Simulation summary

At the DFT-PBE level, AuPO2 [R-3m, rhombohedral] (remark: doubtful: it includes the strain energy of another functional's geometry) shows an enthalpy of formation of -0.26 eV atom⁻¹.

At the DFT-PBEsol level, TiTa2Al9 [Fmmm, orthorhombic] shows a lattice parameter along the a axis of 5.406 Å, a cell length b of 8.532 Å, a cell length c of 16.21 Å, a volumetric mass density of 5.796 g/cm^3, a mean nearest-neighbor separation of 2.693 Å and a shortest center-to-vertex distance in the Ti coordination polyhedron of 2.674 Å.